{"compound": "trigonal ordered PtS0.5SeTe0.5", "space_group": "No. 156", "system": "P at the S position, 1 out of 4", "method": "r2SCAN+rVV10", "DOS near E_F (about ±0.4 eV) [states/eV per atom]": 0.237}
{"compound": "D023 hafnium trialuminide", "method": "DFT (PBE)", "DOS near E_F (about ±0.4 eV) [states/eV per atom]": 0.277}
{"compound": "hexagonal Ni5Y", "space_group": "No. 191", "system": "Ca at the Y position, 1 out of 6", "method": "DFT (PBE)", "DOS near E_F (about ±0.4 eV) [states/eV per atom]": 1.141, "DOS spin polarization near E_F [%]": -34.12, "total spin magnetic moment of the cell [Bohr magnetons]": 9.557, "maximum local spin moment [Bohr magnetons]": 0.403}
{"compound": "Ni2AlBi", "space_group": "Pmn21", "method": "r2SCAN meta-GGA", "DOS near E_F (about ±0.4 eV) [states/eV per atom]": 0.473}
{"compound": "orthorhombic Zn2CuNi", "space_group": "No. 47", "method": "DFT (PBEsol)", "DOS near E_F (about ±0.4 eV) [states/eV per atom]": 0.377}
{"compound": "Si2CGe", "space_group": "P3m1", "system": "Ga substituting for Si (4-fold site), 1 in 18", "method": "DFT (PBEsol)", "remark": "doubtful", "DOS near E_F (about ±0.4 eV) [states/eV per atom]": 0.242}
{"compound": "orthorhombic Al8MoTi3", "space_group": "No. 44", "system": "neutral interstitial C atom, 24 atoms/cell", "method": "r2SCAN meta-GGA", "DOS near E_F (about ±0.4 eV) [states/eV per atom]": 0.476}
{"compound": "C15 NaPt2", "space_group": "Fd-3m", "system": "Ti substituting for Na, 1 in 8", "method": "DFT (PBE)", "DOS near E_F (about ±0.4 eV) [states/eV per atom]": 0.530, "DOS spin polarization near E_F [%]": 11.48}